Calculated properties

Task: estimate the rev-vdW-DF2 result for the dissociation of adsorbed BCl into adsorbed B and Cl on Mo(111) (remark: the saddle has no imaginary mode on a rigid slab; the saddle is mainly another motion than the bond's breaking).
Answer: d(B–Cl) at the transition state for the bond being cleaved 1.93 Å, net Bader charge of the adsorbate at the transition state -0.89 e and ZPE correction to Ea,fwd -0.01 eV